Calculated properties

- monoclinic HfO2, F interstitial defect, M_tot = 2 μ_B at q = +1, M_tot = 1 μ_B at q = 0, metastable state at q = +1: DD-r²SCAN (remark: the same atoms are lower as another defect) ΔQ (+1/0) 3.55 amu^½ Å, largest shift in atomic position between the relaxed +1 and 0 charge states 0.16 Å
- unpassivated silicon (100) in the p(2×2) tilted-dimer structure, surface Si atom (bonded to 3 Si, and to Si of the adsorbate; 0.3 Å below the adsorbate-free surface's top heavy atom) beside reacted SiBr4 (split into Br3Si (on Si) and Br (on Si)), adsorbed at an areal density of 0.85/nm²: r²SCAN ΔSCF on r²SCAN+rVV10 geometries (remark: its lab check passed, but had no case like this; other products may be lower) silicon 2p3/2 ionisation energy referred to the adsorbate-free surface's vacuum level after calibration against a single measured line 104.52 eV, Si 2p3/2 relative binding energy (substrate line set to zero) 0.28 eV, ΔBE_initial(Si 2p3/2) vs. substrate peak 0.20 eV, ΔBE_final(Si 2p3/2) vs. substrate peak 0.08 eV
- transition state of the gas-phase oxidative addition Pt(CH3)2(cod) + SiH2Cl2 → PtH(SiHCl2)(CH3)2(cod), singlet path; cod: 1,5-cyclooctadiene: ωB97X-D3(BJ) imaginary-mode wavenumber (magnitude) 94 cm⁻¹, sum of Hirshfeld charges on the atoms of the first reactant 0.13 e
- thermal atomic layer deposition of iridium on Ir(111) with iridium acetylacetonate (Ir(acac)3) followed by NH3 and then H2, doses: 10 Pa for 2 s then 100 Pa for 10 s then 100 Pa for 10 s, with 5 s purges, acac: acetylacetonate: a mean-field microkinetic model on optB88-vdW//rev-vdW-DF2 (worse than guessing on published processes) (remark: this model missed its lab check; the model has no sink for the precursor's carbon, so any that stays limits growth) minimum ALD-window substrate temperature (50–400 °C scanned) 325 °C
- monoclinic ZrO2, N–N defect pair (N_O–N_O), charge +4, at a 3-fold site of O, C1 symmetry, local vibrational mode: the only one, mainly a stretch of N-N: RPBE at r²SCAN's lattice (remark: its lab check passed, but had no case like this) harmonic vibrational frequency 2171 cm⁻¹
- ZnInGaO4 (R3m, rhombohedral), Li dopant on a Zn site, ordered approximant, -1 charged defect, excl. free-carrier scattering, directional avg.: HSE06 (partly with r²SCAN force constants) + T-matrix and Boltzmann transport (remark: the same calculation in r2SCAN missed its lab check on dopants that give free carriers; the defect's scattering is probably a little low; the real, disordered material conducts heat much less well) κL at 300 K with 1 × 10¹⁷ defects/cm³ 25.4 W m-1 K-1, lattice thermal conductivity κL (300 K, 1e18 defects/cm³) 25.4 W m-1 K-1, 300 K lattice thermal conductivity at a defect density of 1E19 cm-3 25.1 W m-1 K-1, lattice thermal conductivity (LTC) with 1 × 10^20 defects/cm^3 at T = 300 K 22.8 W m-1 K-1, κ_lat(300 K) at a defect concentration of 1×10²¹ cm⁻³ 16.0 W m-1 K-1
- rutile TiO2 with 1 Ti replaced by Y and 1 interstitial lithium in a supercell of 8 formula units, lowest-energy config. found, stress = 0, SG P1, ideal rutile axes, a ≤ b: r²SCAN+rVV10 (remark: not checked against measurements; undoped rutile TiO2 comes out much too soft; includes local shifts around the defects) mean polar displacement Δ_Ti along a 0.041 Å, site-averaged Ti polar displacement δb 0.057 Å, mean polar off-centring of titanium along the c axis 0.020 Å
- alpha-quartz GeO2 (P3121), Y on Ge's site, with the pure elements as reservoirs: hybrid DFT (HSE06) (remark: a hybrid suits this metal reservoir poorly; not checked against measurements) defect formation energy at mid-gap -2.06 eV, favoured charge state with the Fermi energy at the middle of the band gap -1 e, energy of formation for net charge +1 with the electron chemical potential at the VBM -3.11 eV, energy of formation for net charge -1 with the electron chemical potential at the VBM 0.87 eV